Calculations on Al2PdFe [P4/mmm] with HSE12s yield a softest optical mode frequency at q = 0 (negative if unstable) of 152.5 1/cm.

With BEEF-vdW, we obtain for PtMoW2 [R-3m] (remark: doubtful: it includes the strain energy of another functional's geometry) an E_f of 0.22 eV per atom.